According to ωB97X-D3(BJ), SiBr₄ + SiHCl → SiHBrClSiBr₃ (insertion, gas phase) has a Si-Br distance (reacting bond in the first reactant) of 2.18 Å, a Si-Br Mayer bond order (reacting bond in the first reactant) of 1.26 and a Hirshfeld charge on the Si in the first reactant of 0.25 e.